DFT results

With DFT-LDA, we obtain for BST50 (P4/mmm) (remark: doubtful: the cells may differ in a second way, such as a distortion that only some of them made, so their differences needn't come from the stated change) an atomic volume of 11.9 Å³/atom.
With DFT (PBEsol), we obtain for In$_2$GaAl$_2$N$_5$ (R3m) ((0001) biaxial strain, ε = +2.4%) an atomic volume of 13.0 Å³/atom.
With PET-MAD-S 1.6 (machine-learned potential), we obtain for CsRbSnFI$_5$ (Imm2) an atomic volume of 42.6 Å³/atom.
With DFT (PBE), we obtain for FeNiB (Fmmm) ((010) biaxial strain, ε = -3%) an atomic volume of 8.6 Å³/atom.